First-principles data

Calculations on TaCo₈ in #139 with LDA yield a calculated band gap of 0.0 eV.

Calculations on SeS₇ in #1 with HSE03 yield a calculated band gap of 2.4 eV.